r2SCAN + Boltzmann transport with a constant mean free path gives tetragonal LaIrP (I41md, tetragonal) (r2SCAN-optimized geometry) (remark: this method missed its lab check; a component's sign depends on the scattering that is assumed) an initial slope dρ_H/dB of the ordinary Hall resistivity for B ∥ a at 295 K (negative if electron-like) of 2.65 ×10⁻¹⁰ m³/C, an initial slope dρ_H/dB of the ordinary Hall resistivity at 295 K for B ∥ c (negative if electron-like) of 1.02 ×10⁻¹⁰ m³/C and a directionally averaged low-field Hall coefficient R0 at T = 295 K of 2.10 ×10⁻¹⁰ m³/C.
r2SCAN-D4//ωB97X-D3(BJ) predicts that the reaction Ga(O)H(g) → GaO(g) + H(g) (remark: not checked against measurements) has a BDE at 0 K of 2.94 eV.
DFT (r2SCAN) gives an O atom (bonded to 1 In, 1 Ga and 1 Zn; 3.93 Å from the defect) at an O vacancy (charge 0; the missing O was bonded to 2 In and 1 Zn; nearest metals In at 1.8 Å, In at 1.9 Å, Zn at 2.0 Å, Ga at 3.0 Å and Zn at 3.4 Å) in amorphous InGaZnO4 (cooled at 3 K/ps) (remark: such values missed their lab check; a learned potential made the glass) a ¹⁷O quadrupolar coupling constant C_Q of 4.24 MHz and a quadrupolar asymmetry parameter ηQ of 0.50.
r2SCAN+rVV10//rev-vdW-DF2 predicts that the reaction MoOBr2* → MoOBr* + Br* on Si-terminated Mo3Si(110) (remark: this method puts whole depositions too far uphill) has an energy change of the surface reaction, each species adsorbed on its own of 0.08 eV.
hybrid DFT (HSE06) predicts that O vacancy with added N near the amorphous Al2O3/amorphous InGa3Zn2O8 interface (distance from interface 2 into the amorphous Al2O3: 0.4 Å) (remark: one site in one model; shallow levels aren't counted; includes a wider rearrangement of the stack) has a stable charge state at the VBM of amorphous InGa3Zn2O8 of 4 e and a stable defect charge for the Fermi level at the bottom of the conduction band of amorphous InGa3Zn2O8 of -1 e.
rev-vdW-DF2 on r2SCAN+rVV10 geometries gives one Sn atom on free-standing monolayer 1H-MoS2 with a 21.8° tilt boundary of pentagons and heptagons, with S-S bonds (remark: not checked against measurements; the top is a crossing of two electronic states; assumes that the spin changes freely) an activation energy for penetration of the sheet from the site where it lands of 1.85 eV.
rev-vdW-DF2 gives the reaction Rh(CH2CHCH2)(CO)2* + O* → Rh(CH2CHCH2)(CO)* + CO2* on Rh(211) (remark: this method puts whole depositions too far uphill) an energy change of the surface reaction, each species adsorbed on its own of 0.23 eV.
DD-PBE0 on HSE06 geometries predicts that a V_Ga center in GaAs (charge 0, spin 3/2, about C3v symmetry, nucleus: As with 3 Ga at 2.45 to 2.46 Å, 3.85 Å from the atom with the most spin, mean of 3 alike) (remark: the isotropic part lacks core polarization) has an isotropic hyperfine coupling to arsenic-75 of 108 MHz and a ⁷⁵As anisotropic hyperfine constant b (A∥ = a + 2b) of 36.0 MHz.
r2SCAN on r2SCAN+rVV10 geometries predicts that wurtzite Zn0.833Cd0.167O, 180° domain wall, (11-20) wall plane (armchair domain wall, single random-alloy snapshot (240 sites)) (remark: not checked against measurements) has a domain-wall energy of 177 mJ/m² and an average domain wall migration barrier per unit area for a one-step advance of a flat wall of 132 mJ/m².
r2SCAN + SOC + Boltzmann transport with a constant mean free path gives hexagonal YPdPb (P-62m, hexagonal) (r2SCAN-optimized geometry) (remark: the same calculation in r2SCAN missed its lab check; so anisotropic that a polycrystal's value can lie far from the mean) a Hall carrier concentration nH at 295 K (from the magnitude of the mean RH) of 1.11 ×10²² cm⁻³ and a Hall-effect mobility at 295 K per nm of carrier mean free path of 2.02 cm2/V·s.
CCSD(T)//ωB97X-D3(BJ) predicts that the gas-phase ion-pair formation e⁻ + BH2Ph → BHPh⁺ + H⁻ + e⁻ (remark: not checked against measurements) has a 0 K thermochemical limit for the reaction of 10.29 eV.
B3LYP-D4/C-PCM with no outer waters predicts that aqueous [Sn(H2O)6]⁴⁺ (octahedral, singlet) has a distance from Sn to the nearest coordinated water oxygen of 2.082 Å and a longest Sn–water bond distance of 2.093 Å.
LAK on r2SCAN geometries predicts that an O atom (neighbours Ga at 1.82 Å (which has 4 O), In at 2.09 Å (5 O), In at 2.13 Å (5 O); 2.74 Å from the defect) at an O vacancy (charge +2; the missing O was bonded to 1 In and 2 Ga; nearest metals In at 2.2 Å, Ga at 3.0 Å, Ga at 3.0 Å, Zn at 3.1 Å and Ga at 3.4 Å) in amorphous multicomponent oxide with In, Ga and Zn cations in a mole ratio of 1:1:2 (remark: such values missed their lab check; a learned potential made the glass) has a ¹⁷O quadrupolar coupling constant C_Q of 4.80 MHz and a quadrupolar asymmetry parameter ηQ of 0.50.
DFT (r2SCAN) gives cubic Cu (Fm-3m, cubic) (fully relaxed (111)[11-2] shear deformation) a ΔV/V0 at shear strain γ = 1.4% of 0.0 %, a ΔV/V0 at shear strain γ = 3.5% of 0.0 %, a ΔV/V0 at shear strain γ = 7% of 0.1 %, a ΔV/V0 at shear strain γ = 10.5% of 0.2 %, a ΔV/V0 at shear strain γ = 12.2% of 0.2 % and a ΔV/V0 at shear strain γ = 14% of 0.3 %.
r2SCAN with half a core hole predicts that an O atom (neighbours Ga at 1.86 Å (which has 4 O), In at 2.05 Å (5 O), In at 2.28 Å (6 O), In at 2.57 Å (6 O); 2.08 Å from the defect) at an O vacancy (charge +2; the missing O was bonded to 2 In and 1 Ga; nearest metals In at 2.0 Å, In at 2.2 Å, Ga at 2.3 Å, In at 3.6 Å and Zn at 3.8 Å) in amorphous multicomponent oxide with In, Ga and Zn cations in a mole ratio of 10:1:1 (remark: such values missed their lab check; a learned potential made the glass; includes a lasting rearrangement of the glass) has an O K-edge XAS onset shift vs. the same atom in the defect-free structure of -0.66 eV and an O K-edge NEXAFS centroid shift referenced to the same atom without the defect of 0.00 eV.
LDA on r2SCAN+rVV10 geometries gives a free-standing (101) film of 8 cation layers cut from polar orthorhombic (Pca21) ZrO2 (polar axis c, at -3% biaxial strain, with 1 × (OH⁻ added on the positive face and H⁺ added on the negative face) per 35 Å² cell) (remark: not checked against measurements; rough, as the bare film leaves this phase) an E_ads per charge pair put on the faces of the bare film by taking up H2O (negative if favourable) of -3.477 eV.